Computed values

Task: estimate the r2SCAN+rVV10 result for a neutral Te atom on As's site in bare GaAs(111)B-(2×2) (1.66 nm² cell) (remark: this method missed its lab check; the dopant has lost some of that site's bonds).
Answer: segregation energy from the fifth atomic layer to an adatom-bearing site in the top atomic layer (negative if favorable) -0.75 eV